Simulation summary

1. orthorhombic LaBi2 (space group Cmmm, orthorhombic): r2SCAN+rVV10 resistivity times mean free path along worst axis 33.9 ×10⁻¹⁶ Ω m²
2. Sr2CaLaSe4 (space group P2/m): r2SCAN+rVV10 volume 29 Å³/atom
3. orthorhombic CaNiSb (space group Pnma, orthorhombic): DFT-r2SCAN interband ε2 (3 eV) 8.9, interband ε2 (5 eV) 7.7
4. monoclinic HgGaCl3 (space group P21, monoclinic): r2SCAN+rVV10 field gradient Vzz (Ga) 7.09 ×10²¹ V/m², field gradient's asymmetry (Ga) 0.63, quadrupole coupling size (Ga) 29.3 MHz, highest NQR line (Ga) 15.6 MHz
5. monoclinic C12H8MnN4S2 (space group C2/c, monoclinic): r2SCAN+rVV10 shifted to the HSE06 gap refractive index at 589 nm (at 42° from c) 1.70, refractive index at 589 nm (along b) 1.95, refractive index at 589 nm (at 41° from a) 2.11
6. orthorhombic La4CuN (space group Pmmn, orthorhombic): DFT-r2SCAN states at the Fermi level per eV per atom of its element (La 5d) 0.98, states at the Fermi level per eV per atom of its element (La 4f) 0.080, states at the Fermi level per eV per atom of its element (Cu 3d) 0.067, states at the Fermi level per eV per atom of its element (N 2p) 0.085
7. monoclinic FeMoF5 (space group C2/c, monoclinic): r2SCAN+U shifted to the HSE06 gap refractive index at long wavelengths 1.56, electronic permittivity 2.42, refractive index at 589 nm 1.57, birefringence at long wavelengths 0.029, birefringence at 589 nm 0.033, Abbe number 45
8. monoclinic C20H13NO2 (space group P21, monoclinic): r2SCAN+rVV10 electron mass (along b) 3.9 m_e, electron mass (at 6° from the normal to the bc plane) 4.1 m_e, electron mass (at 6° from c) 5.5 m_e
9. monoclinic Pd4Zn3In2 (space group C2/m, monoclinic): DFT-r2SCAN absorption of a small sphere in water (400 to 700 nm) 26 μm²/μm³, absorption of a small sphere in water (700 to 1350 nm) 3.9 μm²/μm³
10. triclinic C20H16O2 (space group P-1, triclinic): r2SCAN+rVV10 electron density of states mass 8.8 m_e, effective density of conduction states at 300 K 6.6e+20 per cm³, distance to the next conduction band 0.16 eV, hole mass 12 m_e, hole density of states mass 9.9 m_e, effective density of valence states at 300 K 7.8e+20 per cm³
11. BiPdO3 (space group P21/m): DFT-r2SCAN formation energy -0.9 eV/atom
12. rhombohedral Rb6PbCl8 (space group R-3, rhombohedral): r2SCAN shifted to the HSE06 gap + SOC refractive index at long wavelengths 1.67, electronic permittivity 2.79, refractive index at 589 nm 1.70, birefringence at long wavelengths 0.004, birefringence at 589 nm 0.004, Abbe number 28